{"compound": "RbKMnAs2", "space_group": "Cmcm", "method": "PBE", "lattice constant a [Å]": 6.776, "unit-cell edge length b [Å]": 16.18, "cell parameter along the c axis [Å]": 5.597}
{"compound": "CuAu-ordered silver indium selenide", "method": "optB88-vdW", "isotropic shear modulus μ (Hill approximation) [GPa]": 10.27, "Young's modulus E in the Hill approximation [GPa]": 28.68, "elastic stiffness coefficient c11 [GPa]": 66.63, "elastic stiffness coefficient c12 [GPa]": 29.48, "elastic stiffness coefficient c13 [GPa]": 41.43, "elastic stiffness coefficient c33 [GPa]": 58.28}
{"compound": "Ni2SeS", "space_group": "P-6m2", "system": "on the lattice of V2SeS", "method": "PBEsol", "electronic DOS in a window of about ±0.2 eV centered on the Fermi energy [states/eV per atom]": 0.771, "average band velocity magnitude at EF [10⁵ m/s]": 3.041}
{"compound": "N3NbTaV", "space_group": "#156", "method": "SevenNet-l3i5 (machine-learned potential)", "compression modulus [GPa]": 209}
{"compound": "AgAu", "space_group": "#6", "system": "under +2.25% shear between [010] and [001]", "method": "LDA (VWN)", "electronic DOS in a window of about ±0.2 eV centered on the Fermi energy [states/eV per atom]": 0.258}
{"compound": "GeO8Si2Sn", "space_group": "#12", "method": "rigid-ion Morse (force field)", "volume per atom [Å³ per atom]": 9.4}
{"compound": "AlSc3Si", "space_group": "#221", "method": "PBE", "density [g/cm^3]": 2.567, "mean NN distance [Å]": 2.691, "lattice constant a [Å]": 4.971, "Si-site bond length averaged over the 6 nearest neighbours [Å]": 2.486}
{"compound": "C3GePb3Sn", "space_group": "#156", "system": "at a pressure of 6 GPa", "method": "PBEsol", "electronic DOS in a window of about ±0.2 eV centered on the Fermi energy [states/eV per atom]": 0.199}
{"compound": "Ba3S4Te3Zr2", "space_group": "#107", "method": "PET-OMAD-S (machine-learned potential)", "formation enthalpy [eV/atom]": -1.54}
{"compound": "S4SbV", "space_group": "#187", "system": "in the SbNbS4 lattice", "method": "r2SCAN+rVV10", "electronic DOS in a window of about ±0.2 eV centered on the Fermi energy [states/eV per atom]": 0.450, "spin polarization near EF [%]": 29.00, "largest atomic spin magnetic moment [Bohr magnetons]": 1.348}
{"compound": "Mn2Ti Laves phase", "system": "(0001) biaxial strain, ε = +1%", "method": "LDA", "electronic DOS in a window of about ±0.4 eV centered on the Fermi energy [states/eV per atom]": 1.286, "strain energy Es [meV atom⁻¹]": 2.890, "average in-plane stress (tensile positive) [GPa]": 3.633}
{"compound": "Pb6S5Se", "space_group": "#12", "system": "(001) biaxial strain, ε = +1.5%", "method": "PET-OMat-S (machine-learned potential)", "volume per atom [Å³ per atom]": 28.0}
{"compound": "Sr2FeNbO6", "space_group": "P4/mmm", "method": "PBEsol", "electronic DOS in a window of about ±0.2 eV centered on the Fermi energy [states/eV per atom]": 0.280, "spin polarization near EF [%]": -41.19, "largest atomic spin magnetic moment [Bohr magnetons]": 2.830}
{"compound": "NbO5Ta", "space_group": "#6", "method": "r2SCAN", "lowest zone-center optical phonon frequency (negative if imaginary) [cm⁻¹]": -190.3}
{"compound": "SnMoS2Se2", "space_group": "P3m1", "method": "LDA", "calculated bandgap energy [eV]": 0.00}
{"compound": "BiLi2S4Sb", "space_group": "#51", "method": "r2SCAN", "lattice constant a [Å]": 5.556, "unit-cell edge length b [Å]": 5.352, "cell parameter along the c axis [Å]": 11.15, "density [g/cm^3]": 4.737, "mean NN distance [Å]": 2.675, "min. S–1NN distance [Å]": 2.672}